First-principles data

Formula, Symmetry, Theory, net spin moment [μB/atom]
FeCo2Pt5Ni2, "P2/m, No. 10", PBEsol, 0.99